Task: estimate the r²SCAN result for Ag2GeSe2Te (Cmc21, orthorhombic).
Answer: mass per unit volume 5.747 g/cc, mean NN distance 2.490 angstrom, lattice constant a 12.51 angstrom, cell parameter along the b axis 7.474 angstrom, unit-cell parameter c 7.093 angstrom and ⟨d⟩ from the Ge site to its 4 NNs 2.504 angstrom

Task: estimate the r²SCAN result for PbZnAg2S4 (I-4, tetragonal) (remark: without LO-TO splitting).
Answer: top zone-centre optical mode 296 cm^-1

Task: estimate the PET-OMAD-S (machine-learned potential) result for AlGa3PAs3 (Pmm2, orthorhombic) ((001) biaxial strain, ε = -3%).
Answer: E_strain 13.62 meV atom⁻¹ and mean in-plane normal stress in the tension-positive convention -3.422 GPa

Task: estimate the PBEsol result for cubic antiperovskite Mg3NSb.
Answer: minimum optical phonon frequency ω_min at the Γ point (imaginary modes negative) 151.7 cm^-1 and birefringence Δn (n_e − n_o) 0.000

Task: estimate the PBEsol result for ZnHg2MgTe4 (P3m1, trigonal).
Answer: elastic constant C44 11.58 GPa, ν (Hill average) 0.348, polycrystalline longitudinal sound velocity 3.062 km/s, transverse acoustic velocity v_T in polycrystalline form 1.478 km/s and θ_D from elastic constants 154.9 K

Task: estimate the r2SCAN+D3(BJ)-ATM result for double perovskite Ba2ScNbO6 (Fm-3m).
Answer: minimum optical phonon frequency ω_min at the Γ point (imaginary modes negative) 109.1 cm^-1, average ε_∞ 4.758, isotropically averaged refractive index n(λ → ∞) 2.181 and birefringence Δn (n_e − n_o) 0.000

Task: estimate the MS-B86bl result for Pt5Hf (Cmmm, orthorhombic) (remark: doubtful: it includes the strain energy of another functional's geometry).
Answer: ΔH_f -0.76 eV/atom

Task: estimate the HSE06 result for Al2Li2TeSe3 (C2, monoclinic).
Answer: cell volume per atom 24.8 Å³/atom

Q: What does PBEsol give for SnSi4C5 (Imm2, orthorhombic)?
A: The cell volume per atom is 11.3 Å³/atom.

Task: estimate the PBEsol result for ZrHf3La4Ge4 (C2/m, monoclinic).
Answer: computed band-gap energy 0.00 eV

Q: What does AM05 give for Al2AsSb (P3m1, trigonal)?
A: The cell volume per atom is 26.1 Å³/atom.

Task: estimate the PBEsol+DMFT result for V3P (Pm-3n, cubic).
Answer: max. long-lived d moment (PM state) 0.094 μB, largest instantaneous d-shell magnetic moment 1.832 μB and quasiparticle mass enhancement factor m*/m_b 1.238

Task: estimate the SevenNet-l3i5 (machine-learned potential) result for ZnSc2GeO6 (R3, rhombohedral) (strained +5.4% in shear between [11-20] and [1-100]).
Answer: E_strain 8.404 meV atom⁻¹ and shear stress 4.285 GPa

Q: What does HISS give for Ga2AgLiS4 (I-42m, tetragonal) ((001) biaxial strain, ε = +1.2%)?
A: The cell volume per atom is 20.7 Å³/atom.

Task: estimate the PBEsol result for In4S2Te3Se (P1, triclinic) ((010) biaxial strain, ε = -1%).
Answer: cell volume per atom 30.7 Å³/atom

Task: estimate the HSE06 result for Sr2MgSb2 (Cmc21) (-0.8% uniaxial strain along [001]).
Answer: lattice constant a 4.777 angstrom, cell parameter along the b axis 17.89 angstrom, unit-cell parameter c 7.968 angstrom, mass per unit volume 4.321 g/cc, mean NN distance 3.050 angstrom and min. Sb–1NN distance 2.839 angstrom

Task: estimate the r²SCAN result for TiCu2Al (Fm-3m) (+1.5% uniaxial strain along [110]).
Answer: minimum optical phonon frequency ω_min at the Γ point (imaginary modes negative) 137.7 cm^-1

Q: What does r²SCAN give for CoIrRuNb (Pmmm, orthorhombic) (pressurized to 6 GPa)?
A: The longest Ru–neighbour distance in the first coordination sphere is 2.686 angstrom and the dilatation ΔV/V is -1.948 %.

Task: estimate the LDA result for Ca2MgSe3 (Cc) (remark: doubtful).
Answer: orientationally averaged effective hole mass (harmonic average) 4.942 mₑ

Q: What does r²SCAN give for InGa3PSb3 (P3m1)?
A: The cell volume per atom is 28.2 Å³/atom.

Q: What does r2SCAN+SOC give for FeSb2 (I4/mcm, tetragonal)?
A: The DOS within ~0.2 eV of E_F is 0.474 states/eV per atom, the maximum atom-resolved spin moment is 2.803 μB and the maximum absolute site-resolved orbital moment m_orb is 0.081 μB.

Q: What does N12 give for TaRb2SCl5 (I4mm, tetragonal) (remark: doubtful)?
A: The orientationally averaged effective hole mass (harmonic average) is 1.877 mₑ.

Q: What does HSE06 give for ZnAu3 (Cmmm, orthorhombic) (constrained to the Au3Ag lattice)?
A: The computed band-gap energy is 0.00 eV.

Q: What does r²SCAN give for Cd5S3Te2 (I-4m2) (-0.75% uniaxial strain along [001])?
A: The E_strain is 0.109 meV atom⁻¹ and the longitudinal stress in uniaxial tension (+) or compression (−) is -0.157 GPa.

Task: estimate the SG4 result for ZnLi2BrCl3 (Cm, monoclinic).
Answer: computed band-gap energy 4.20 eV

Q: What does r²SCAN give for Ge7Si3 (R3m, rhombohedral) ((11-20) biaxial strain, ε = +0.8%)?
A: The cell volume per atom is 22.2 Å³/atom.

Task: estimate the r²SCAN result for B2NP (Pmn21, orthorhombic) (remark: without LO-TO splitting).
Answer: top zone-centre optical mode 990 cm^-1

Q: What does PBEsol give for Hf2LaNaO6 (R3, rhombohedral)?
A: The average ε_∞ is 4.618, the isotropically averaged refractive index n(λ → ∞) is 2.149 and the birefringence Δn (n_e − n_o) is -0.049.

Task: estimate the HSE06 result for ZnHgCd2Se4 (Cm, monoclinic) ((001) biaxial strain, ε = -1.6%).
Answer: cell volume per atom 27.2 Å³/atom

Q: What does PET-OMat-S (machine-learned potential) give for Ag2GeS2Te (Cmc21, orthorhombic)?
A: The ΔH_f is -0.18 eV/atom.

Task: estimate the r²SCAN result for Mg3CdS4 (R-3m, rhombohedral).
Answer: minimum optical phonon frequency ω_min at the Γ point (imaginary modes negative) 82.43 cm^-1, average ε_∞ 5.472, isotropically averaged refractive index n(λ → ∞) 2.339 and birefringence Δn (n_e − n_o) -0.002

Task: estimate the PET-OMAD-S+D3(BJ) (machine-learned potential) result for CClN (Pmmn, orthorhombic) (pressurized to 3 GPa).
Answer: minimum optical phonon frequency ω_min at the Γ point (imaginary modes negative) 99.43 cm^-1